Simulation summary

Formula  Symmetry  Case  Functional  Total spin magnetic moment of the cell [Bohr magnetons]  Maximum spin magnetic moment on a single atom [Bohr magnetons]
S  #154  substitutional silver impurity, 1 of 54 replaced  DFT-r2SCAN  1  0.154